First-principles data

We ran HSE06 on GeSi$_7$ (space group No. 25) (ε_[001] = +3%, uniaxial) and found that its theoretical smallest direct gap is 1.416 eV.
We ran PBEsol on MgBe$_3$SeTe$_3$ (space group No. 160) ([0001] axis strained by -2.4%, remaining dimensions unchanged) and found that its lowest optical phonon at the zone centre (negative if imaginary) is 31.70 cm⁻¹.
When Sn4SSe2Te (space group P2/m) is calculated with PBEsol, the shear modulus (Hill average) is 29.35 GPa, the Young's modulus (Hill average) is 74.50 GPa, the Poisson's ratio (Hill average) is 0.269, the longitudinal speed of sound in a polycrystal is 3.897 km/s, the transverse speed of sound in a polycrystal is 2.190 km/s and the elastic Debye temperature is 242.2 K.
When CoFe$_4$Cr (space group No. 216) (lattice parameters set to CrFe$_4$Pd values) is calculated with r2SCAN, the theoretical band gap is 0.00 eV.
We ran AM05 on Ru$_2$BaP$_2$ (space group No. 69) and found that its density of states within about 0.4 eV of the Fermi level is 0.349 states/eV per atom.
When Al$_2$In$_4$As$_3$P$_3$ (space group No. 156) is calculated with PET-OMat-S (machine-learned potential), the energy of formation is -0.31 eV/atom.
When hexagonal diamond Si (biaxial ε$_∥$ = -3%, (10$\bar{1}$0) plane) is calculated with LDA, the energy relative to the unstrained cell is 24.44 meV/atom and the mean in-plane stress, positive in tension is -6.737 GPa.
We ran PBEsol on PtSe$_2$ (space group No. 227) and found that its Poisson's ratio (Hill average) is 0.295, its longitudinal speed of sound in a polycrystal is 2.925 km/s, its transverse speed of sound in a polycrystal is 1.578 km/s and its elastic Debye temperature is 182.9 K.